| Compound | Method | Remark | Result |
|---|---|---|---|
| 50ZrO2–29TiO2–21PbO glass (mol%) | r2SCAN with HSE06's shift | a learned potential made the glass | computed Tauc band gap 3.84 eV; refractive index (633 nm) 2.283 |
| Hf₀.₉Al₀.₀₅La₀.₀₅O₀.₇₈N₀.₇₈ glass | r2SCAN with HSE06's shift | a learned potential made the glass | computed Tauc band gap 3.34 eV; refractive index (633 nm) 2.443 |
| Si₀.₅Y₀.₃Al₀.₂O₀.₇N₀.₇ glass | r2SCAN with HSE06's shift | a learned potential made the glass | computed Tauc band gap 4.36 eV; refractive index (633 nm) 1.968 |
| (Nb₂O₅)₀.₄₇₂(La₂O₃)₀.₄₁₅(HfO₂)₀.₁₁₃ glass | r2SCAN with HSE06's shift | a learned potential made the glass | computed Tauc band gap 4.64 eV; refractive index (633 nm) 2.122 |
| (HfO₂)₀.₅₉₃(TiO₂)₀.₃₄₉(Bi₂O₃)₀.₀₅₈ glass | r2SCAN with HSE06's shift | a learned potential made the glass | computed Tauc band gap 4.12 eV; refractive index (633 nm) 2.229 |
| Si₃₀Te₇₀ glass (at.%) | r2SCAN with HSE06's shift | a learned potential made the glass; this method failed a lab check: Tauc gap, between like materials | computed Tauc band gap 1.26 eV |
| amorphous Zn68W20In12 oxide | r2SCAN with HSE06's shift | a learned potential made the glass | computed Tauc band gap 3.31 eV; refractive index (633 nm) 2.013 |
| Ga₃₀Ge₂₀Se₅₀ glass (at.%) | r2SCAN with HSE06's shift | a learned potential made the glass; this method failed a lab check: Tauc gap, between like materials | computed Tauc band gap 1.11 eV |
| Ge₁₆As₅Te₄₀Se₃₉ glass | r2SCAN with HSE06's shift | a learned potential made the glass; this method failed a lab check: Tauc gap, between like materials | computed Tauc band gap 1.04 eV |
| amorphous Ge25In20As6Se49 | r2SCAN with HSE06's shift | a learned potential made the glass; this method failed a lab check: Tauc gap, between like materials | computed Tauc band gap 0.959 eV |
| Ge₅Sb₃₄Se₅₆S₅ glass | r2SCAN with HSE06's shift | a learned potential made the glass; this method failed a lab check: Tauc gap, between like materials | computed Tauc band gap 1.53 eV |
| (La₂O₃)₀.₅₁(Sc₂O₃)₀.₃₅(Lu₂O₃)₀.₁₄ glass | r2SCAN with HSE06's shift | a learned potential made the glass | computed Tauc band gap 5.18 eV; refractive index (633 nm) 2.075 |
| (SiO₂)₀.₇₅(Y₂O₃)₀.₂₅ glass | r2SCAN with HSE06's shift | a learned potential made the glass | computed Tauc band gap 6.39 eV; refractive index (633 nm) 1.704 |
| amorphous Hf71Zr20Y9 oxynitride with 50% N | r2SCAN with HSE06's shift | a learned potential made the glass | computed Tauc band gap 3.10 eV; refractive index (633 nm) 2.488 |
| (SiO₂)₀.₅₁₇(BaO)₀.₃₃₃(Al₂O₃)₀.₀₉₈(B₂O₃)₀.₀₅₂ glass | r2SCAN with HSE06's shift | a learned potential made the glass | computed Tauc band gap 6.29 eV; refractive index (633 nm) 1.610 |
| Al₀.₃₇Y₀.₂₅Si₀.₂₄B₀.₁₄O₀.₆₄₈N₀.₆₄₈ glass | r2SCAN with HSE06's shift | a learned potential made the glass | computed Tauc band gap 4.41 eV; refractive index (633 nm) 1.955 |
| Si₀.₇Y₀.₃O₀.₇₅₈N₀.₇₂₈ glass | r2SCAN with HSE06's shift | a learned potential made the glass | computed Tauc band gap 4.54 eV; refractive index (633 nm) 1.920 |
| (B₂O₃)₀.₅₃₈(SiO₂)₀.₄₆₂ glass | r2SCAN with HSE06's shift | a learned potential made the glass | computed Tauc band gap 8.20 eV; refractive index (633 nm) 1.455 |
| (Al₂O₃)₀.₄₃₉(SiO₂)₀.₃₁₇(GeO₂)₀.₂₄₅ glass | r2SCAN with HSE06's shift | a learned potential made the glass | computed Tauc band gap 4.85 eV; refractive index (633 nm) 1.615 |
| Ge₄₄Sb₂₀Te₃₀Se₆ glass | r2SCAN with HSE06's shift | a learned potential made the glass; this method failed a lab check: Tauc gap, between like materials | computed Tauc band gap 0.367 eV |
| (TiO₂)₀.₈₆(SiO₂)₀.₁₄ glass | r2SCAN with HSE06's shift | a learned potential made the glass | computed Tauc band gap 3.99 eV; refractive index (633 nm) 2.288 |
| (SiO₂)₀.₈₀₉(B₂O₃)₀.₁₂₄(CaO)₀.₀₆₇ glass | r2SCAN with HSE06's shift | a learned potential made the glass | computed Tauc band gap 7.51 eV; refractive index (633 nm) 1.474 |
| (HfO₂)₀.₆₀₅(Nb₂O₅)₀.₁₆₃(BaO)₀.₂₃₃ glass | r2SCAN with HSE06's shift | a learned potential made the glass | computed Tauc band gap 4.77 eV; refractive index (633 nm) 2.018 |
| (SiO₂)₀.₆₄₅(B₂O₃)₀.₂₉(ZrO₂)₀.₀₆₅ glass | r2SCAN with HSE06's shift | a learned potential made the glass | computed Tauc band gap 6.52 eV; refractive index (633 nm) 1.489 |
| (GeO₂)₀.₃₄₃(Ga₂O₃)₀.₁₄₃(SnO₂)₀.₂₈₆(WO₃)₀.₂₂₉ glass | r2SCAN with HSE06's shift | a learned potential made the glass | computed Tauc band gap 4.00 eV; refractive index (633 nm) 1.847 |
| (Lu₂O₃)₀.₂₉(HfO₂)₀.₅₅₁(Ta₂O₅)₀.₁₅₉ glass | r2SCAN with HSE06's shift | a learned potential made the glass | computed Tauc band gap 5.09 eV; refractive index (633 nm) 2.048 |
| (SiO₂)₀.₆₉₁(Al₂O₃)₀.₂₃₅(CaO)₀.₀₇₄ glass | r2SCAN with HSE06's shift | a learned potential made the glass | computed Tauc band gap 6.67 eV; refractive index (633 nm) 1.531 |
| amorphous Si74K26 oxide | r2SCAN with HSE06's shift | a learned potential made the glass | computed Tauc band gap 6.34 eV; refractive index (633 nm) 1.478 |
| In₁₆Ge₃₈Se₄₆ glass | r2SCAN with HSE06's shift | a learned potential made the glass; this method failed a lab check: Tauc gap, between like materials | computed Tauc band gap 0.594 eV |
| Ge₃₆Se₁₄S₅₀ glass | r2SCAN with HSE06's shift | a learned potential made the glass; this method failed a lab check: Tauc gap, between like materials | computed Tauc band gap 2.08 eV |
| amorphous Bi39Ta37Zr24 oxide | r2SCAN with HSE06's shift | a learned potential made the glass | computed Tauc band gap 4.07 eV; refractive index (633 nm) 2.241 |
| Ge₂₈Sb₄₂Se₃₀ glass | r2SCAN with HSE06's shift | a learned potential made the glass; this method failed a lab check: Tauc gap, between like materials | computed Tauc band gap 0.264 eV |